Computed values

- zinc-blende GaAs (F-43m), Be on Ga's site next to a vacancy of Ga, net spin 3 μB at charge -1 and 2 μB at charge -2, in a metastable form at charge -1: DD-r2SCAN (remark: the spin is unsure; the pair isn't bound at some charges; from an extrapolated curve; such values missed their lab check) lattice relaxation energy in charge state -1, starting from the relaxed structure of charge state -2 0.14 eV, HR factor, q = -1, starting at the q = -2 geometry 12
- bare AlN(10-10), ordered monolayer of the carboxylic acid C13H23F3O2 (R-COOH → RCOO* + H*, R = 12,12,12-trifluorododecyl, H* on a surface anion), 4.32 molecules per nm², 2 per cell: BEEF-vdW on rev-vdW-DF2 geometries (remark: not checked against measurements) reaction energy per molecule relative to the uncoated surface and gas-phase molecules (negative = favorable) -4.57 eV
- Hf/Ir(111) (single adatom): PBEsol (remark: the same calculation in r2SCAN+rVV10 missed its lab check on barriers) hopping barrier along the easiest diffusion direction 0.454 eV
- gaseous SnCl2(NMe2)2, name: dichlorobis(dimethylamido)tin: G0W0@ωB97X-D3(BJ)//ωB97X-D3(BJ) (remark: not checked against measurements) BE of occupied level 14 (levels counted from the highest, degeneracies grouped) 16.2 eV, BE of occupied level 15 (levels counted from the highest, degeneracies grouped) 17.3 eV, BE of occupied level 16 (levels counted from the highest, degeneracies grouped) 20.3 eV, BE of occupied level 17 (levels counted from the highest, degeneracies grouped) 20.7 eV, BE of occupied level 18 (levels counted from the highest, degeneracies grouped) 23.2 eV, BE of occupied level 19 (levels counted from the highest, degeneracies grouped) 24.7 eV